With DD-PBE0 on HSE06 geometries, we obtain for the vacancy-B pair (VN–BAl) in wurtzite AlN (charge 0, spin 1/2, about Cs symmetry, nucleus: Al with 3 N at 1.90 to 1.92 Å, 3.34 Å from the atom with the most spin, mean of 2 alike) (remark: the isotropic part lacks core polarization) an isotropic ²⁷Al hyperfine coupling a of 4.89 MHz and an axial ²⁷Al hyperfine coupling b (A∥ = a + 2b) of 2.90 MHz. Calculations on Al on Hf's site next to Al on Hf's site in monoclinic HfO2 in P21/c (charge -1, spin 1/2, about C1 symmetry, nucleus: Al with 6 O at 1.87 to 2.03 Å, part of the defect, 1.92 Å from the atom with the most spin) with PBEsol on HSE06 geometries (remark: this charge is never the stable one; the isotropic part lacks core polarization) yield an isotropic ²⁷Al hyperfine coupling a of -18.5 MHz and an axial ²⁷Al hyperfine coupling b (A∥ = a + 2b) of 0.79 MHz. Calculations on the vacancy-C pair (VAl–CAl) in sapphire (Al2O3) (charge +2, spin 2, about C1 symmetry, nucleus: Al with 6 O at 1.83 to 2.01 Å, 1.86 Å from the atom with the most spin) with hybrid DFT (HSE06) (remark: the ground state is unsure; the isotropic part lacks core polarization) yield an isotropic ²⁷Al hyperfine coupling a of -7.20 MHz and an axial ²⁷Al hyperfine coupling b (A∥ = a + 2b) of 0.32 MHz.